clean Ge(001)-(2×1), reaction Si2H6(g) → Si2H5* + H* (dissociative adsorption; Si2H5 goes to the Ge atom and H to the Si atom) at the two atoms of one dimer (bare Ge and bare Si), 2.56 nm² surface cell by r2SCAN+rVV10 => length of the new Si-Ge bond in the product 2.38 Å, length of the new H-Si bond in the product 1.49 Å